DFT results

Fe3Si on Si(111) by r²SCAN with HSE06 band edges (remark: this method failed its lab check) -> n-type barrier height 0.42 eV, p-type barrier height 0.70 eV
hexagonal AlB$_{2}$ (0001) grown on hexagonal MoSe$_{2}$ (0001) by r²SCAN+rVV10 (remark: this method failed a lab check: work of separation) -> separation work 0.42 J m-2
tetragonal Zr$_{3}$GeO$_{8}$ (001) grown on cubic TiC (100) by r²SCAN+rVV10 (remark: this method missed its lab check) -> zero-frequency relative permittivity of the film's bulk crystal in the out-of-plane direction 15.7, bulk ε$_{∞}$ of the film material along the surface normal 4.56
Pd(111) on Ti-ended PbTiO3(100) (tetragonal perovskite structure) by r²SCAN+rVV10 (remark: this method failed a lab check: a work of adhesion's change between two substrates) -> ideal work of separation (W$_{sep}$) 1.36 J m-2, adhesion work (no more than twice the surface energy of the metal) 1.36 J m-2, contact angle θ 106 deg